bare wurtzite ZnO(10-10) surface, surface Zn atom (bonded to H and 2 O; 0.3 Å above the adsorbate-free surface's top heavy atom) beside reacted SiH4 (split into SiH3 (on O) and H (on Zn)), surface concentration Γ = 0.75 nm⁻² | r²SCAN ΔSCF on r²SCAN+rVV10 geometries (remark: its lab check passed, but had no case like this; other products may be lower) | core-level Zn 2p3/2 binding-energy shift (relative to the substrate's own line) 0.54 eV | initial-state part of the Zn 2p3/2 shift (relative to the substrate's own line) 0.60 eV | final-state (screening) part of the Zn 2p3/2 shift (relative to the substrate's own line) -0.06 eV